| Formula | Symmetry | Case | Method | Result |
|---|---|---|---|---|
| Ti2V2W3 | R-3m | (10-11) face, 3.7-Å-thick slab | r2SCAN meta-GGA | average nearest-neighbor distance ⟨dNN⟩ 2.453 angstrom; extent of the slab's atomic coordinates along the surface normal 3.030 angstrom; closest atom–atom distance 2.353 angstrom |
| MgRh3Zn2O8 | R-3m | neutral antisite Mg on the Rh sublattice, 28-atom supercell, referenced to the pure elements | GGA-PBEsol | ΔEf -3.69 eV |